Calculated properties

DyPdAl₂ (Cmcm) | PBEsol | density of states within about 0.2 eV of the Fermi level: 2.192 states/eV per atom | spin polarisation near the Fermi level: -73.67 % | largest spin moment on one atom: 4.724 μB
MnP-type MoAs | r2SCAN+SOC | density of states within about 0.2 eV of the Fermi level: 0.539 states/eV per atom
K2BaIrO5 (Immm), at 2 GPa | BLYP | density of states within about 0.2 eV of the Fermi level: 0.698 states/eV per atom
Mn3Fe3Ga2 (Pmmm) | PBEsol | density of states within about 0.2 eV of the Fermi level: 0.802 states/eV per atom | spin polarisation near the Fermi level: 14.47 % | largest spin moment on one atom: 1.992 μB
TiWMn₄ (F4̄3m) | LDA | density of states within about 0.2 eV of the Fermi level: 1.618 states/eV per atom
VGe₂ (P6₂22), (0001) plane strained biaxially by +2% | r2SCAN (remark: doubtful: the average over energy may be far from the value at the Fermi level itself, and can even change the other way) | density of states within about 0.2 eV of the Fermi level: 0.562 states/eV per atom
ordered Sr₀.₂₅Ca₀.₇₅Cu (P3m1), +2% [11̄00] uniaxial strain, lateral dimensions fixed | PBEsol | density of states within about 0.2 eV of the Fermi level: 0.542 states/eV per atom | energy relative to the unstrained cell: 2.415 meV/atom | uniaxial stress, positive in tension: 1.354 GPa
Ta5W4Mo (P4/mmm), +1.5% uniaxial strain along [110] | r2SCAN+SOC | density of states within about 0.2 eV of the Fermi level: 0.691 states/eV per atom
TiMnSe₈ (P422) | r2SCAN+SOC | density of states within about 0.2 eV of the Fermi level: 0.182 states/eV per atom
Ta₄Nb₃W (P4/mmm), -1.6% [100] uniaxial strain | r2SCAN | density of states within about 0.2 eV of the Fermi level: 1.226 states/eV per atom | energy relative to the unstrained cell: 1.966 meV/atom | uniaxial stress, positive in tension: -2.331 GPa
L12 VPd₃ | r2SCAN (remark: doubtful: the run may have ended in a false, metastable or unconverged electronic or spin state) | density of states within about 0.2 eV of the Fermi level: 1.208 states/eV per atom | mean Fermi velocity: 2.336 10⁵ m/s | spin polarisation near the Fermi level: 79.69 %
CoNi₂Hg (P4/mmm), in the unit cell of CoNi₂Zn | MS-B86bl | density of states within about 0.2 eV of the Fermi level: 0.701 states/eV per atom | mean Fermi velocity: 3.639 10⁵ m/s | spin polarisation near the Fermi level: -57.47 % | largest spin moment on one atom: 1.835 μB
Pd₆AgAl₂ (Fmmm) | HSE12 | density of states within about 0.2 eV of the Fermi level: 0.240 states/eV per atom
C11b Ti₂Pd, shear strain of +1.5% between the [100] and [001] directions | LDA (VWN) | density of states within about 0.2 eV of the Fermi level: 0.658 states/eV per atom | mean Fermi velocity: 4.047 10⁵ m/s
VPtTe₄ (P2/m) | r2SCAN+rVV10 | density of states within about 0.2 eV of the Fermi level: 0.438 states/eV per atom | spin polarisation near the Fermi level: 22.97 % | largest spin moment on one atom: 1.868 μB
Ta₃TiW₂Pt₂ (I4mm) | LDA | density of states within about 0.2 eV of the Fermi level: 0.793 states/eV per atom
TiCr₅Al₂ (P4̄m2) | PBEsol | density of states within about 0.2 eV of the Fermi level: 0.758 states/eV per atom
Sr₄N₄ClF (C2) | r2SCAN | density of states within about 0.2 eV of the Fermi level: 0.363 states/eV per atom
TaCr₂B₄ (Immm) | r2SCAN | density of states within about 0.2 eV of the Fermi level: 0.652 states/eV per atom
PdSe₂ (Pnnm), in the unit cell of NiSe₂ | rMS-RPBEl | density of states within about 0.2 eV of the Fermi level: 0.531 states/eV per atom
BaVMnP₂ (I4̄m2) | PBEsol (remark: doubtful) | density of states within about 0.2 eV of the Fermi level: 0.606 states/eV per atom | spin polarisation near the Fermi level: -32.41 % | largest spin moment on one atom: 2.122 μB | magnetocrystalline anisotropy (positive for an easy axis): 0.035 meV/atom | magnetocrystalline anisotropy per volume (positive for an easy axis): 0.301 MJ/m³ | orbital moment of the most magnetic element: 0.023 μB
Lu₄AsTe₃ (Cmmm), 1.5 GPa | r2SCAN+D3(BJ) | density of states within about 0.2 eV of the Fermi level: 0.375 states/eV per atom
Ni3In2 (P-3m1) | PBEsol | density of states within about 0.2 eV of the Fermi level: 0.821 states/eV per atom
TaCo₂B₄ (Immm) | HSE12 | density of states within about 0.2 eV of the Fermi level: 0.179 states/eV per atom